First-principles data

DD-RSH-CAM gives interstitial Au in cubic BAs (F-43m) (remark: a lower state may be missing; this method missed its lab check) a most positive stable charge state of 1 e and a lowest charge state that is stable of -1 e. harmonic transition-state theory on optB88-vdW//rev-vdW-DF2 predicts that the reaction TiCpCl3* → Ti(cyclo[CCHCHCHCH])Cl3* + H* on Si-terminated C49-TiSi2(021) (axes a < c < b) (remark: the same calculation in rev-vdW-DF2 missed its lab check on barriers; an adsorbed state has a lower form, perhaps behind a barrier; further bonds break past the saddle) has a base-10 logarithm of the forward reaction rate constant in s⁻¹ at 200 °C of 3.5, a base-10 logarithm of the forward reaction rate constant in s⁻¹ at 300 °C of 5.0 and a base-10 logarithm of the forward reaction rate constant in s⁻¹ at 400 °C of 6.0. LAK on r2SCAN geometries gives an O atom (neighbours Ga at 1.85 Å (which has 4 O), Ga at 1.93 Å (5 O), Ga at 1.99 Å (4 O); 2.76 Å from the defect) at an O vacancy holding one H (charge 0; as H on metal; the missing O was bonded to 3 Ga; nearest metals Ga at 1.8 Å, Ga at 2.1 Å, Ga at 2.1 Å, In at 3.2 Å and Ga at 3.4 Å) in indium gallium oxide (amorphous, 1 In per 5 Ga) (remark: not checked against measurements; a learned potential made the glass; it may ionize in a larger cell; this form is never the stable one in HSE06) an A_iso(¹⁷O) of -77.3 MHz, a ¹⁷O hyperfine principal value (smallest in magnitude) of -71.3 MHz, an intermediate-magnitude principal component of the oxygen-17 hyperfine interaction of -71.8 MHz and a ¹⁷O hyperfine principal value (largest in magnitude) of -88.7 MHz. r2SCAN+rVV10 gives a surface Si atom (bonded to 3 O, and to O of the adsorbate; 0.5 Å below the adsorbate-free surface's top heavy atom) beside reacted acetic acid (turned into C2H5O2 (with H from the slab, on Si)) on α-cristobalite SiO2(101) with surface Si-H at 4.9 per square nanometre (θ = 0.61 nm⁻²) (remark: other products may be lower) a d_min(Si–O) of 1.61 Å, a longest Si–O bond length of 1.62 Å and a silicon–oxygen bond distance to the adsorbate of 1.62 Å. a collision-limit estimate on ωB97M(2)//PBE0-D3(BJ) gives the gas-phase reaction TiCp(OMe)3 → Ti(OMe)3 + Cp (remark: not checked against measurements) an upper bound on log10(k∞/s⁻¹) at 200 °C of -12.7, an upper bound on log10(k∞/s⁻¹) at 300 °C of -6.9 and an upper bound on log10(k∞/s⁻¹) at 400 °C of -2.7. r2SCAN meta-GGA gives Y2O3 (Ia-3) (bixbyite-type structure, in shear on (011) along [100], other stresses relaxed) (remark: on a k-mesh that may miss the band edges) a computed Eg at 0% strain in shear of 4.66 eV, a computed Eg at 1.4% strain in shear of 4.66 eV, a computed Eg at 3.5% strain in shear of 4.65 eV, a computed Eg at 7% strain in shear of 4.60 eV, a computed Eg at 10.5% strain in shear of 4.51 eV and a computed Eg at 14% strain in shear of 4.38 eV. rev-vdW-DF2//r2SCAN+rVV10 gives the reaction Pb* + F* + HBr(g) → PbBr* + HF(g) at a top Pb atom (originally bonded to 7 F) on β-PbF2(111) surface (lateral cell area of 1.35 nm²) (remark: not checked against measurements; may include a rearrangement of the surface) a ΔE_rxn for the ligand-uptake step of -0.09 eV. optB86b-vdW on r2SCAN geometries predicts that interstitial Ti (Ti_i) diffusion in ditantalum carbide (P-3m1) (remark: not checked against measurements; a lower, disordered structure isn't counted) has a migration barrier within the (001) plane of 2.24 eV, an upper bound on the migration barrier for three-dimensional diffusion of 3.04 eV and a dissolution energy of Ti at the rate-limiting saddle point (reference: bulk titanium) of 8.77 eV. harmonic transition-state theory on RPBE//rev-vdW-DF2 gives the reaction Ru(cymene)(tmm)* → Ru(cyclo[C(C(CH3)2)CHCHC(CH3)CHCH])(tmm)* + H* on Ru(0001) precovered with 7.5 CO per nm² (1.59 nm² cell, cymene: p-cymene, tmm: trimethylenemethane) (remark: the barrier may be far too high, as the path may not begin at the reactant's lowest pose; any barrier to entering the layer is left out; may be too fast, as any rise to the separated fragments isn't counted) a log10 of the reactive sticking coefficient at 300 °C, neglecting site blocking by the layer of -40.6. ωB97M-V/SMD//B3LYP-D4 predicts that the combined attack of HF(aq) and H3O⁺(aq) that cleaves the Si–N bond in silicon nitride modeled as the cluster Si(NHSiH3)2F-NHSiH3 (reactants plus 3 explicit H2O, preformed etchant complex conc. 1 M, associative mechanism) (remark: this method missed its lab check; in ωB97M-V/SMD it lies below a neighboring minimum, so is no barrier from that side) has a Gibbs free energy change from the isolated reactants to the second transition state (hydrogen transfer) at 25 °C of -16.0 kJ mol⁻¹. r2SCAN+rVV10 gives a short-circuited W(110)/Hf0.5Zr0.5O2(001)/W(110) capacitor with a polar Pca2_1 film (8 cation planes thick, ordered alloy, bcc W strained to fit the film, abrupt single-domain model, polarization counted from cubic fluorite, with Ta in place of the metal of the electrode's first plane at its top interface, polarized away from the top interface, at the interface that the polarization points toward) (remark: not checked against measurements) a number of contacts from film Hf to electrode W, normalized by interface area of 15.1 per nm², a smallest interatomic separation between film-side Hf and electrode-side W of 2.84 Å and an average Hf(film)–W(electrode) contact distance of 3.29 Å. DD-PBE0 on r2SCAN geometries gives an extra Y atom in hydrogenated amorphous silicon carbonitride (SiCN:H) with 21% H (charge +1, mean over cells) (remark: not checked against measurements; the glass is a bond-switching model; the guest binds to a flaw of the glass in some cells; the glass settles at the lowest site, which raises the barrier; a lower path may be missing) a barrier for 10 Å migration out of its deepest site of 3.74 eV. optB88-vdW on rev-vdW-DF2 geometries gives an ordered monolayer of the phosphonic acid C12H24F3O3P (R-PO(OH)2 → RPO3H* + ½ H2, R = 12,12,12-trifluorododecyl) on bare Au(111) (3.92 molecules per nm², 2 per cell) (remark: this kind of calculation missed its lab check; such changes were mostly too negative; noisy by about 0.05 eV; without the herringbone reconstruction) a ΔΦ of 0.53 eV. optB88-vdW//rev-vdW-DF2 predicts that the reaction Mo(Cp)* → Mo* + (Cp)* on Si-terminated Mo5Si3(110) (remark: the same calculation in rev-vdW-DF2 missed its lab check; the saddle has no imaginary mode on a rigid slab; a much lower path may exist) has a transition-state energy relative to the adsorbed reactant of 3.00 eV. PBEsol on rescaled r2SCAN geometries predicts that an unsupported (111) film with a thickness of 0.76 nm, made of cobalt monosilicide (P2_13) (top surface Co-terminated (cut 0.71 Å above the next Si layer), bottom surface different, 12 atomic layers, ordered Cl coverage of 3 nm⁻² on the top surface only) (remark: not checked against measurements) has an adsorption energy per Cl atom relative to ½ Cl2 (negative = bound, no ZPE) of -1.77 eV. PBEsol ΔSCF on r2SCAN+rVV10 geometries gives a surface N atom (bonded to 2 H and 2 Si; donating an H bond to Br; 0.8 Å below the adsorbate-free surface's top heavy atom) beside reacted HBr (split into Br (with no bond to the surface) and H (on N)) on amorphous Si3N4 surface bearing 4.3 F nm⁻² and 4.3 NH nm⁻² (θ = 0.86 nm⁻²) (remark: its lab check passed, but had no case like this; one small patch, and a learned potential made the glass; the surface is metastable, as it has a lower form; other products may be lower) a N 1s core ionization energy (relative to the vacuum level of the surface with no adsorbate, calibrated using one experimental peak) of 404.55 eV and a N 1s chemical shift referenced to the substrate's own N 1s line of 1.62 eV.